zincblende SiGe, iron-for-silicon substitution, an ordered alloy, charge 0, spin 2, about C3v symmetry, nucleus: Fe with 4 Ge at 2.42 to 2.47 Å, part of the defect and with the most spin by DD-PBE0 on HSE06 geometries (remark: transition-metal guests' couplings missed their lab check; the orbital term is left out, and may be large) → isotropic ⁵⁷Fe hyperfine coupling a -4.63 MHz, axial ⁵⁷Fe hyperfine coupling b (A∥ = a + 2b) -1.03 MHz
wurtzite GaN [P63mc], Fe on Ga's site next to interstitial F, charge -1, spin 5/2, about Cs symmetry, nucleus: Fe with 1 F at 1.95 Å and 4 N at 1.98 to 2.06 Å, part of the defect and with the most spin by DD-PBE0 on HSE06 geometries (remark: transition-metal guests' couplings missed their lab check; the orbital term is left out, and may be large) → isotropic ⁵⁷Fe hyperfine coupling a -16.3 MHz, axial ⁵⁷Fe hyperfine coupling b (A∥ = a + 2b) 0.11 MHz
wurtzite aluminum nitride, iron-for-aluminum substitution, charge 0, spin 5/2, about C3v symmetry, nucleus: Fe with 4 N at 1.95 to 1.97 Å, part of the defect and with the most spin by PBEsol on HSE06 geometries (remark: transition-metal guests' couplings missed their lab check; the orbital term is left out, and may be large) → isotropic ⁵⁷Fe hyperfine coupling a -11.4 MHz, axial ⁵⁷Fe hyperfine coupling b (A∥ = a + 2b) 0.07 MHz